| crystal | space group | system | theory | remark | result |
|---|---|---|---|---|---|
| wurtzite aluminum nitride | P6₃mc | interstitial Ta, optimal growth conditions for doping, Ta at -0.18 eV on a chemical-potential scale where the pure element is 0 | r2SCAN with HSE06 band edges | a lower state may be missing; an unsure finite-size correction; not checked against measurements | formation energy in the +5 charge state with the Fermi level at the valence band maximum -1.76 eV; formation energy in the +3 charge state with the Fermi level at the valence band maximum 1.50 eV; energy of defect formation with the Fermi level at the gap centre 9.90 eV |
| silicon carbodiimide nitride | Aea2 | Ge replacing Si, for atomic reservoirs at Δμ(Ge) = -0.37 eV and Δμ(Si) = -2.98 eV, zero being the pure element | r2SCAN with HSE06 band edges | the host itself is unstable; the chemical potentials are unsure; not checked against measurements | formation energy in the 0 charge state with the Fermi level at the valence band maximum 0.25 eV; energy of defect formation with the Fermi level at the gap centre 0.25 eV |
| ferroelectric lithium niobate | - | Ce replacing Li, under the most favourable growth conditions for the dopant, Δμ_Ce = -4.56 eV and Δμ_Li = -1.75 eV relative to the elemental phases | r2SCAN with HSE06 band edges | the defect may not keep this charge in a larger cell; an unsure finite-size correction; not checked against measurements | formation energy in the +4 charge state with the Fermi level at the valence band maximum -9.33 eV |
| C | Fd-3m | Hf on C's site, in the growth that favours it most, with chemical potentials relative to the elements of -2.28 eV for Hf and 0.12 eV for C | r2SCAN with HSE06 band edges | not converged with the cell's size; not checked against measurements | formation energy in the +1 charge state with the Fermi level at the valence band maximum 14.82 eV; formation energy in the 0 charge state with the Fermi level at the valence band maximum 15.55 eV; formation energy in the -1 charge state with the Fermi level at the valence band maximum 20.48 eV; energy of defect formation with the Fermi level at the gap centre 15.55 eV |
| 4H-silicon carbide | P6₃mc | interstitial Pd, optimal growth conditions for doping, Pd at -0.73 eV on a chemical-potential scale where the pure element is 0 | r2SCAN with HSE06 band edges | a lower state may be missing; not checked against measurements | formation energy in the +2 charge state with the Fermi level at the valence band maximum 7.03 eV; formation energy in the +1 charge state with the Fermi level at the valence band maximum 7.37 eV; formation energy in the 0 charge state with the Fermi level at the valence band maximum 8.48 eV; energy of defect formation with the Fermi level at the gap centre 8.48 eV |
| inverse spinel zinc orthostannate | P4₁22 | interstitial Al, optimal growth conditions for doping, Al at -4.29 eV on a chemical-potential scale where the pure element is 0 | r2SCAN with HSE06 band edges | a lower state may be missing; the guest may have taken a host atom's site; not checked against measurements | formation energy in the +3 charge state with the Fermi level at the valence band maximum -5.61 eV; energy of defect formation with the Fermi level at the gap centre -0.70 eV |
| α-tin monoxide | P4/nmm | interstitial Si, optimal growth conditions for doping, Si at -3.29 eV on a chemical-potential scale where the pure element is 0 | r2SCAN+rVV10 with HSE06 band edges | an unsure finite-size correction; a lower state may be missing; not checked against measurements | formation energy in the +1 charge state with the Fermi level at the valence band maximum 4.67 eV; energy of defect formation with the Fermi level at the gap centre 4.80 eV |
| indium gallium zinc oxide | R3m | Na replacing Ga, under the most favourable growth conditions for the dopant, Δμ_Na = -2.34 eV and Δμ_Ga = -3.76 eV relative to the elemental phases | r2SCAN with HSE06 band edges | not checked against measurements | formation energy in the 0 charge state with the Fermi level at the valence band maximum 4.48 eV; formation energy in the -2 charge state with the Fermi level at the valence band maximum 6.13 eV |
| B-tantala | C2/c | Cu replacing Ta, under the most favourable growth conditions for the dopant, Δμ_Cu = -0.47 eV and Δμ_Ta = -8.07 eV relative to the elemental phases | r2SCAN with HSE06 band edges | not checked against measurements | formation energy in the -2 charge state with the Fermi level at the valence band maximum 7.35 eV; formation energy in the -3 charge state with the Fermi level at the valence band maximum 9.65 eV; formation energy in the -4 charge state with the Fermi level at the valence band maximum 13.62 eV; energy of defect formation with the Fermi level at the gap centre 2.54 eV |
| B3 aluminum antimonide | - | Sn replacing Sb, under the most favourable growth conditions for the dopant, Δμ_Sn = 0 eV and Δμ_Sb = -0.48 eV relative to the elemental phases | r2SCAN+rVV10 with HSE06 band edges | not checked against measurements | formation energy in the 0 charge state with the Fermi level at the valence band maximum 1.11 eV; formation energy in the -1 charge state with the Fermi level at the valence band maximum 1.39 eV; energy of defect formation with the Fermi level at the gap centre 0.51 eV |
| zincblende GeSi | F-43m | interstitial Pt, optimal growth conditions for doping, Pt at -1.38 eV on a chemical-potential scale where the pure element is 0 | r2SCAN with HSE06 band edges | a lower state may be missing; not checked against measurements | formation energy in the 0 charge state with the Fermi level at the valence band maximum 2.83 eV; energy of defect formation with the Fermi level at the gap centre 2.83 eV |
| bixbyite dysprosia | - | Al replacing Dy, substitutional 8a site bonded to 6 O, mean bond length at the site 2.28 Å, chemical-potential limit that minimises the formation energy, μ_Al − μ_Al(elemental) = -6.92 eV, μ_Dy − μ_Dy(elemental) = -7.83 eV | r2SCAN with HSE06 band edges | the defect may not keep this charge in a larger cell; the guest's 4f shell is frozen; not checked against measurements | formation energy in the -1 charge state with the Fermi level at the valence band maximum 7.43 eV |